Calculated properties

crystal, space group, theory, remark, ΔH_mix relative to PbS (Fm3̄m) and PbSe (Fm3̄m) [meV atom⁻¹]
cubic Pb₄Se₃S, No. 221, PET-OMAD-S (machine-learned potential), doubtful: the cell and its end members may not have kept one structure, 8.087